AlGa<sub>9</sub>Mg<sub>2</sub> in P4/mmm, #123, Zn-for-Ga substitution (site 1 of 4), 1 in 18 / GAM / density of states within about 0.4 eV of the Fermi level: 0.374 states/eV per atom
CdCu<sub>2</sub>Yb<sub>5</sub> in I4/mcm, #140, neutral antisite Cd on the Yb sublattice (14-fold site), 32-atom cell / N12 (remark: doubtful) / density of states within about 0.4 eV of the Fermi level: 0.594 states/eV per atom
ZrIrCuAl in F-43m, neutral Ir vacancy, 32-atom cell / r2SCAN / density of states within about 0.4 eV of the Fermi level: 0.554 states/eV per atom
Cu<sub>3</sub>AgLa<sub>2</sub>As<sub>4</sub> in P-4m2, #115, neutral O at an interstitial site, 30-atom cell / HSE06 / density of states within about 0.4 eV of the Fermi level: 0.140 states/eV per atom
GaGe2Bi in I-42d, Sb substituting for Ge, 1 in 16 / HSE06 / density of states within about 0.4 eV of the Fermi level: 0.165 states/eV per atom
ThCr2Si2-type Co<sub>2</sub>NpSi<sub>2</sub> / vdW-DF2 (remark: not the ground state) / density of states within about 0.4 eV of the Fermi level: 1.258 states/eV per atom / spin polarisation near the Fermi level: 50.59 % / largest spin moment on one atom: 3.391 μB
ScRhPtZn in F-43m, neutral Rh-on-Pt antisite, 32-atom cell / PBEsol (remark: doubtful) / density of states within about 0.4 eV of the Fermi level: 0.283 states/eV per atom
Fe<sub>2</sub>GeSi in P4/mmm, #123 / r²SCAN+SOC (remark: doubtful: the average over energy may be far from the value at the Fermi level itself, and can even change the other way) / density of states within about 0.4 eV of the Fermi level: 0.367 states/eV per atom
ZrSc<sub>2</sub>Ba<sub>3</sub>O<sub>9</sub> in P-3m1, #164 / optB86b-vdW / density of states within about 0.4 eV of the Fermi level: 0.826 states/eV per atom
FeSc<sub>2</sub>S<sub>4</sub> in I4<sub>1</sub>/amd, #141, Co-for-Fe substitution, 1 in 4 / PBEsol / density of states within about 0.4 eV of the Fermi level: 0.492 states/eV per atom / spin polarisation near the Fermi level: -93.56 % / net spin moment of the cell: 15.01 μB / largest spin moment on one atom: 3.205 μB
Mg4La2PdAu in Amm2, Pt substituting for Au, 1 in 4 / AM05 / density of states within about 0.4 eV of the Fermi level: 0.616 states/eV per atom
GaRhLa in P4/nmm, #129, neutral antisite Rh on the La sublattice, 24-atom cell / r2SCAN / density of states within about 0.4 eV of the Fermi level: 0.635 states/eV per atom
π-Al<sub>9</sub>FeMg<sub>3</sub>Si<sub>5</sub>, Zn-for-Al substitution (3-fold site), 1 in 18 / vdW-DF3-opt1 / density of states within about 0.4 eV of the Fermi level: 0.231 states/eV per atom
Ge<sub>5</sub>Si<sub>3</sub>C<sub>6</sub> in P1, #1, neutral Ge interstitial, 28-atom cell / LDA / density of states within about 0.4 eV of the Fermi level: 0.100 states/eV per atom
Pb<sub>3</sub>CoZr<sub>5</sub> in P6<sub>3</sub>/mcm, #193, Au-for-Co substitution, 1 in 4 / PBEsol / density of states within about 0.4 eV of the Fermi level: 0.857 states/eV per atom / spin polarisation near the Fermi level: 0.43 % / net spin moment of the cell: 1.406 μB / largest spin moment on one atom: 0.449 μB
NbMn in Pm-3m / SCAN / density of states within about 0.4 eV of the Fermi level: 0.361 states/eV per atom
Mo<sub>3</sub>TiSe<sub>5</sub>Te<sub>3</sub> in P1, #1 / r²SCAN+rVV10 / density of states within about 0.4 eV of the Fermi level: 0.361 states/eV per atom
Ga<sub>5</sub>IrHf in P4/mmm, #123, neutral Hf interstitial, 28-atom cell / LDA / density of states within about 0.4 eV of the Fermi level: 0.364 states/eV per atom
D0c AlPt<sub>3</sub>, Sb-for-Pt substitution (site 1 of 2), 1 in 24 / r2SCAN / density of states within about 0.4 eV of the Fermi level: 0.376 states/eV per atom
Zn<sub>2</sub>RhLa<sub>6</sub> in P-62m, #189 / SCAN+rVV10 / density of states within about 0.4 eV of the Fermi level: 1.194 states/eV per atom
MoW<sub>5</sub>N<sub>6</sub> in P3m1, #156 / optPBE-vdW / density of states within about 0.4 eV of the Fermi level: 0.670 states/eV per atom
SnLa<sub>2</sub>CaN in P2/m, #10, P-for-N substitution, 1 in 6 / HSE06 / density of states within about 0.4 eV of the Fermi level: 0.387 states/eV per atom
InZn<sub>4</sub>Pt<sub>3</sub>Sr<sub>2</sub> in C222, #21 / HSE06 / density of states within about 0.4 eV of the Fermi level: 0.316 states/eV per atom
Y3AlO in Pm-3m, La substituting for Y, 1 in 24 / optB88-vdW / density of states within about 0.4 eV of the Fermi level: 0.566 states/eV per atom